Computed values

formula, case, method, remark, result
O monovacancy next to 2 La substituted for 2 Hf near the interface of amorphous SiO₂ capped with amorphous HfO₂, "within non-crystalline HfO₂, 2.7 Å from interface no. 1", HSE06, one site in one model; includes a wider rearrangement of the stack; involves a charge at which the stack's own anions bond to each other; this method missed its lab check, (+2/0) charge transition level above the a-HfO₂ VBM 1.29 eV
interstitial O near the interface of amorphous HfO2 on monolayer MoS2, "5.5 Å into the amorphous HfO2 from interface 1, bonded to 1 Hf + 1 O at charge +1, bonded to 3 Hf at charge -2", HSE06+D3(BJ), one site in one model; a metastable level; includes a wider rearrangement of the stack; the defect moves or rebonds away from this site; its depth differs with its charge; this method missed its lab check, "(-1/-2) charge transition level above the a-HfO₂ VBM 1.79 eV; trap depth below the conduction band of amorphous HfO₂, -1/-2 transition 3.76 eV"
O_i point defect near the interface of a-HfO₂ on a-Al₂O₃, "in amorphous Al₂O₃, 1.9 Å from interface 1, coordinated by 1 Al and 2 Hf in charge state +2 and by 2 Al and 1 Hf in charge state -2", HISS, one site in one model; a metastable level in HSE06; the defect moves or rebonds away from this site; not converged with the cell's size; its depth differs with its charge; the same calculation in HSE06 missed its lab check, (-1/-2) charge transition level above the a-HfO₂ VBM 2.44 eV
N on O's site near the interface of amorphous HfO2 on amorphous InGaZn4O7, "1.9 Å into the amorphous InGaZn4O7 from interface 2, at a site bonded to 1 Ga + 1 In + 2 Zn", HSE06, one site in one model; a metastable level; includes a wider rearrangement of the stack; not converged with the cell's size; this method missed its lab check, "(+1/0) charge transition level above the a-HfO₂ VBM 1.05 eV; trap depth below the conduction band of amorphous HfO₂, +1/0 transition 4.51 eV; (0/-1) charge transition level above the a-InGaZn₄O₇ VBM 1.43 eV; trap depth below the conduction band of amorphous InGaZn₄O₇, 0/-1 transition 1.04 eV; (0/-1) charge transition level above the a-HfO₂ VBM 1.45 eV; trap depth below the conduction band of amorphous HfO₂, 0/-1 transition 4.10 eV"
H interstitial near the HfO₂/GaAs(110) interface, "5.4 Å into the amorphous HfO2 from interface 1, the upper (110) face of GaAs against HfO2, bonded to 1 O at charge +1, bonded to 2 Hf at charge -1", HSE06, "one site in one model; one charge is only metastable; the H stays a proton, with its electrons on the stack's own atoms; this method missed its lab check", "(0/-1) charge transition level above the a-HfO₂ VBM 2.08 eV; trap depth below the conduction band of amorphous HfO₂, 0/-1 transition 3.47 eV"